Simulation summary

Within DFT-LDA, wurtzite BaO (at zero stress) (remark: not checked against measurements; the wurtzite cell's phonons weren't tested) is found to have an energy relative to the rock-salt phase of 90.8 meV per formula unit.
Within DFT-LDA, wurtzite BeO (at zero stress) (remark: not checked against measurements; the rock-salt cell is probably only metastable; the wurtzite cell's phonons weren't tested) is found to have an energy relative to the rock-salt phase of -869.1 meV per formula unit.